Computed values

* α-cristobalite SiO₂(101) with 4.9 Q³ silanols/nm², C atom (in C12H33N4Ti; bonded to 3 H and N; one of 4 alike) of reacted Ti(NEtMe)4 (turned into C12H33N4Ti (with H from the slab, on O)), surface concentration Γ = 0.61 nm⁻²: HSE06 ΔSCF on r2SCAN+rVV10 geometries (remark: its lab check passed, but had no case like this; other products may be lower) core-level C 1s binding energy (from the vacuum level of the adsorbate-free surface, calibrated to one measured line) 290.77 eV